Simulation summary

crystal & space group & case & theory & remark & result \\
\hline
half-Heusler HfCoBi & - & - & mBJ & - & conduction-band effective mass 1.39 m0 \\
Al$_4$As$_3$Sb & #8 & biaxial ε$_∥$ = +3%, (010) plane & SevenNet-0+D3(BJ) (machine-learned potential) & - & atomic volume 25.0 Å³/atom \\
In$_3$GaSe$_4$ (indium gallium selenide) & - & sheet & DFT (PBEsol) & doubtful & conduction band minimum below the vacuum level 4.30 eV \\
rocksalt NaF & - & +2% (001) biaxial strain, out-of-plane dimension fixed & MACE-MPA-0 (machine-learned potential) & - & strain energy 3.099 meV atom⁻¹; average in-plane stress (σ$_{xx}$ + σ$_{yy}$)/2 (tensile > 0) 1.788 GPa \\
WSeTe & #187 & - & SevenNet-l3i5+D3(BJ) (machine-learned potential) & - & polycrystalline shear modulus in the Voigt-Reuss-Hill approximation 18.88 GPa; Hill-averaged Young's modulus 50.15 GPa; elastic stiffness c11 126.5 GPa; elastic stiffness c12 66.51 GPa; elastic stiffness c13 18.10 GPa; elastic stiffness c33 50.33 GPa \\
ZrMoIr$_2$Si$_2$ (zirconium molybdenum iridium silicide) & #26 & under 8 GPa & r2SCAN meta-GGA & - & theoretical energy band gap 0.00 eV \\
RuCo$_2$IrSi$_8$ (ruthenium cobalt iridium silicide) & #47 & - & MACE-MPA-0 (machine-learned potential) & - & atomic volume 14.1 Å³/atom \\
PtS$_2$ (platinum sulfide) & #164 & +0.8% strain applied along the [1$\bar{1}$00] axis & PBE+D3(BJ) & - & lowest ω$_{opt}$(Γ) (< 0 if imaginary) 291.0 cm⁻¹ \\
NiSi$_2$ (nickel silicide) & #225 & +3% [001] uniaxial strain, lateral dimensions fixed & GFN1-xTB (tight binding) & - & strain energy 3.310 meV atom⁻¹; uniaxial stress σ (positive in tension) 2.292 GPa \\
Sr$_2$ZrSnO$_6$ (strontium zirconium tin oxide) & #225 & - & DFT (PBEsol) & - & theoretical density 5.811 g cm⁻³; mean nearest-neighbour distance 2.212 angstrom; cell parameter a 8.193 angstrom; mean bond length between the Sr site and its 3 nearest neighbours 2.897 angstrom \\
CaAgO$_2$ (calcium silver oxide) & #67 & +2.4% strain applied along the [001] axis & DFT (PBEsol) & - & cell parameter a 6.765 angstrom; unit cell dimension b 9.010 angstrom; c 3.475 angstrom; theoretical density 5.644 g cm⁻³; mean nearest-neighbour distance 2.187 angstrom; min. Ag–1NN distance 2.094 angstrom \\
antifluorite Li$_2$Te & - & under 1 GPa & HSE06@PBE & - & theoretical smallest valence-to-conduction band gap at the same k-point 4.090 eV \\